CdZnGe2As4 in I-4 by DFT (r2SCAN) => u<sub>rms</sub> of As along c at 298 K 0.096 angstrom, rms vibrational amplitude of arsenic in a direction perpendicular to c at 298 K 0.094 angstrom
In<sub>6</sub>IrO<sub>12</sub> in R-3 by DFT (r2SCAN) => u<sub>rms</sub> of In along c at 298 K 0.070 angstrom, rms vibrational amplitude of indium in a direction perpendicular to c at 298 K 0.073 angstrom, u<sub>rms</sub> of Ir along c at 298 K 0.056 angstrom, rms vibrational amplitude of iridium in a direction perpendicular to c at 298 K 0.055 angstrom, u<sub>rms</sub> of O along c at 298 K 0.079 angstrom, rms vibrational amplitude of oxygen in a direction perpendicular to c at 298 K 0.088 angstrom
MnHf(AsO<sub>4</sub>)<sub>2</sub> in I-4m2 by r2SCAN+U => u<sub>rms</sub> of Mn along c at 298 K 0.075 angstrom, rms vibrational amplitude of manganese in a direction perpendicular to c at 298 K 0.076 angstrom, u<sub>rms</sub> of Hf along c at 298 K 0.054 angstrom, rms vibrational amplitude of hafnium in a direction perpendicular to c at 298 K 0.061 angstrom, u<sub>rms</sub> of As along c at 298 K 0.052 angstrom, rms vibrational amplitude of arsenic in a direction perpendicular to c at 298 K 0.065 angstrom
ordered Rb0.5K0.5NO3 in C2/c, monoclinic by DFT (r2SCAN) => N a-axis RMS displacement at 298 K 0.173 angstrom, square root of the b-axis mean-square displacement of N at 298 K 0.182 angstrom, u<sub>rms</sub> of N along c at 298 K 0.176 angstrom, O a-axis RMS displacement at 298 K 0.228 angstrom, square root of the b-axis mean-square displacement of O at 298 K 0.204 angstrom, u<sub>rms</sub> of O along c at 298 K 0.233 angstrom